Formula; Space group; Functional; Magnetic moment per atom [Bohr magnetons per atom]
D019 lanthanum trialuminide; -; DFT (r2SCAN); 0.00
Be2CuGaTe4; I-42m; HSE06+D3; 0.00
TaPd; P4/nmm; DFT (r2SCAN); 0.00
Al2Fe4Y3; P-1; DFT (r2SCAN); 0.00
L12 Fe3Ga; Pm-3m; DFT (r2SCAN); 1.82
Ni3Te4V; P-3m1; DFT (r2SCAN); 0.18
zhangpeishanite (barium fluoride chloride); -; DFT (r2SCAN); 0.00
Li3CrO4 (lithium chromate(V)); P212121; r2SCAN+U; 0.12